MnFeGa2 (P4/mmm); DFT (r2SCAN); mean atomic volume 13 Å³ per atom
PbCd2Cl6 (No. 162); r2SCAN+rVV10; mean atomic volume 27 Å³ per atom
Mn2Fe3W(PO4)6 (No. 146); r2SCAN+U; mean atomic volume 12 Å³ per atom
Na2GaH5 (No. 141); r2SCAN+rVV10; mean atomic volume 14 Å³ per atom